(100)-oriented InIr surface [C2/m], d_slab = 6.5 Å by PET-MAD-S 1.6 (machine-learned potential) (remark: doubtful: the cells may differ in a second way, such as a distortion that only some of them made, so their differences needn't come from the stated change) => surface energy 0.90 J/m²
(010)-oriented Pd2AsTe surface [P21/c], d_slab = 16.1 Å by AM05 (remark: doubtful: it includes the strain energy of another functional's geometry) => surface energy 0.84 J/m²
Ga4N3As [Cm], (010) surface, 6.7 Å film by r2SCAN meta-GGA => surface energy 0.63 J/m²
(100)-oriented CoLaN3 surface [P-1], d_slab = 16.2 Å by SevenNet-0 (machine-learned potential) => surface energy 0.41 J/m²
Hf3Zr3AuSb2 [P-62m], (10-10) surface, 20.0 Å film by r2SCAN meta-GGA => surface energy 1.78 J/m²
(100)-oriented CuCsF3 surface [P4/mbm], d_slab = 6.4 Å by DFT (PBEsol) (remark: doubtful) => surface energy 0.23 J/m²
(11-20)-oriented Zn4CdS2Te3 surface [R3m], d_slab = 4.2 Å by DFT-LDA (remark: doubtful: it includes the strain energy of another functional's geometry) => surface energy 0.34 J/m²
(100)-oriented Pb2U surface [Cmmm], d_slab = 4.5 Å by PBEsol+SOC => surface energy 0.77 J/m²